DFT results

compound  system  theory  remark  Ru 3d5/2 XPS peak position on a Fermi-referenced binding-energy scale calibrated with one measured line [eV]  Ru 3d5/2 binding energy shift relative to the substrate peak [eV]
Ru(0001), with a quarter layer of O in hcp hollows (2×2)  surface Ru atom (bonded to H, O and 9 Ru; 1.1 Å below the adsorbate-free surface's top heavy atom; one of 3 alike) beside reacted SiHMe3 (split into C3H9Si (on O) and H (on Ru)), coverage 0.99 per nm²  RPBE ΔSCF on r2SCAN+rVV10 geometries  its lab check passed, but had no case like this; other products may be lower  280.05  0.06